Computed values

With r2SCAN+rVV10, we obtain for a B-for-Mo substitution (B_{Mo}) in orthorhombic MoO3 (remark: this charge state isn't settled) a distance from the B atom to its nearest neighbour, O (charge +3) of 1.35 Å and a displacement of the B atom from the lattice site (charge +3) of 1.48 Å.
Calculations on a B-for-O substitution (B_{O}) in ceria (CeO2) with HSE06 (remark: this charge state isn't settled) yield a distance from the B atom to its nearest neighbour, O (charge +5) of 1.38 Å and a displacement of the B atom from the lattice site (charge +5) of 1.47 Å.